r2SCAN run on Pd3Au3Zn2Al4 (space group P-3m1) finished: formation energy = -0.5 eV per atom
r2SCAN run on Ti10Cd2PbB16 (space group P3m1) finished: formation energy = -0.9 eV per atom